| formula | symmetry | system | theory | remark | change of the net moment by a vacancy [μB] |
|---|---|---|---|---|---|
| Ag1 Al1 Te4 Zn2 | I-4 | neutral Ag monovacancy (V_Ag) | r²SCAN+rVV10 | - | 0.00 |
| Ag1 Ga1 S4 Zn2 | I-42m | neutral S monovacancy (V_S) | r2SCAN | - | 0.00 |
| Cl1 H2 S2 Y1 | P2_1/m | neutral Y monovacancy (V_Y) | r²SCAN+rVV10 | unsure | 0.00 |
| Cu1 La1 O8 W2 | P-1 | neutral O monovacancy (V_O) | r2SCAN | - | 0.00 |
| II-Ni4Nb2O9 | - | neutral O monovacancy (V_O) | r²SCAN+rVV10 | - | 0.00 |
| Mn2 O8 Ti3 | P4_332 | neutral O monovacancy (V_O) | r2SCAN | - | 0.00 |
| As1 Na1 Nb2 O8 | P2_1/c | neutral O monovacancy (V_O) | r2SCAN | - | 0.00 |
| cesium tetrathiomolybdate (Cs2MoS4) | Pnma | neutral S monovacancy (V_S) | r2SCAN | - | 0.00 |
| O17 Pb15 Ti1 | Pmm2 | neutral Pb monovacancy (V_Pb) | r2SCAN | - | 0.00 |
| Au2 Bi1 Sb3 | R-3 | neutral Bi monovacancy (V_Bi) | r²SCAN+rVV10 | - | 0.00 |
| Ba1 Ga2 Se4 | Cccm | neutral Ga monovacancy (V_Ga) | r2SCAN | - | 1 |
| oxyvanite (trivanadium pentoxide) | - | neutral O monovacancy (v_O) | r2SCAN | - | 0.00 |
| Pt3 Si1 Y4 | Pmm2 | neutral Pt monovacancy (V_Pt) | r2SCAN | - | 0.00 |
| double perovskite Sr2AlTaO6 | Fm-3m | neutral O vacancy | r2SCAN | - | 0.00 |
| Cd1 Hg1 Mg2 S4 | I-42m | neutral Cd monovacancy (V_Cd) | r²SCAN+rVV10 | - | 0.00 |
| Cu3 Ga2 Pd4 | P-3m1 | neutral Ga monovacancy (V_Ga) | r2SCAN | - | 0.00 |
| irarsite (IrAsS) | P2_13 | neutral As monovacancy (V_As) | r2SCAN | - | 0.99 |
| Co2 Ga1 Y2 | Immm | neutral Y monovacancy (V_Y) | r2SCAN | - | -0.98 |
| Nd2MnN3 | Immm | neutral N vacancy | r2SCAN | 4f moments left out | 0.86 |
| Cr1 Ge1 Rh1 | P-62m | neutral Cr monovacancy (V_Cr) | r2SCAN | - | -4.19 |
| Ba1 Pd2 Zn3 | P6/mmm | neutral Ba monovacancy (V_Ba) | r²SCAN+rVV10 | - | 0.00 |
| Na1 O6 Si2 Tb1 | P-1 | neutral O monovacancy (V_O) | r2SCAN | 4f moments left out | 0.00 |
| Ga1 Ru4 Zr3 | P4/mmm | neutral Ru monovacancy (V_Ru) | r2SCAN | - | 0.00 |
| wolframite-type magnesium molybdate | - | neutral O monovacancy (V_O) | r²SCAN+U | - | 2 |
| In1 Sb2 Se3 | C2/m | neutral Sb monovacancy (V_Sb) | r²SCAN+rVV10 | - | 0.00 |
| thortveitite-type indium disilicate | - | neutral O monovacancy (V_O) | r2SCAN | - | 0.00 |
| Gd2MgIrO6 | P21/c | neutral O vacancy | r2SCAN | - | 0.00 |
| As2 Co1 O6 | P-31m | neutral O monovacancy (V_O) | r²SCAN+U | - | 0.00 |
| Ga3 N1 O3 | R-3m | neutral N monovacancy (V_N) | r2SCAN | unsure | 0.00 |
| Si4 Y5 | P2_1/c | neutral Y monovacancy (V_Y) | r2SCAN | - | 1.54 |
| Al1 Fe2 Pt3 | Cmmm | neutral Fe monovacancy (V_Fe) | r2SCAN | - | 3.6 |
| Fe7 O15 Ti3 | P-1 | neutral Ti monovacancy (V_Ti) | r²SCAN+U | - | -2 |